DFT results

compound  symmetry  system  method  theoretical band gap E_g [eV]
ZrVMo2N4  P2/m  P2/m order with 22% unlike pairs  HSE06  0.00